Calculated properties

MS1 predicts that a neutral In vacancy (next to 4 P) in trigonal In$_{2}$Al$_{6}$P$_{5}$As$_{3}$ in P3m1, #156 (periodic cell with 64 atoms) (remark: doubtful) has a total spin moment per cell of 1.069 μB.
HSE06 gives rhombohedral Pu$_{2}$Zn$_{3}$Pd in R-3m, #166 (remark: not the ground state) a calculated energy band gap of 0.00 eV.
PBEsol predicts that a substitutional Ti impurity at the Sc site in monoclinic Li$_{2}$ScMnS$_{4}$ in P2/m, #10 (1/4 substitution) has an electronic DOS in a window of about ±0.4 eV centered on the Fermi energy of 0.305 states/eV per atom, a spin polarization near the Fermi level of 50.24 %, a total spin moment per cell of 16.91 μB and a maximum local spin moment of 3.722 μB.
BEEF-vdW gives the (10-10) face of hexagonal LaCuIn in P-62m, #189 (film 19.3 angstroms in thickness) a calculated energy band gap of 0.00 eV.